Calculated properties

Formula; Symmetry; Case; Theory; Remark; Calculated band gap (at 15% tensile strain) [eV]; Calculated band gap (at 18% tensile strain) [eV]; Calculated band gap (at 21% tensile strain) [eV]; Calculated band gap (at 24% tensile strain) [eV]; Calculated band gap (at 27% tensile strain) [eV]; Calculated band gap (at 30% tensile strain) [eV]
cubic Si; Fd-3m, cubic; under uniaxial strain perpendicular to (110), in-plane lattice parameters fixed; DFT-r2SCAN; on a k-mesh that may miss the band edges; 0.00; 0.00; 0.00; 0.00; 0.00; 0.00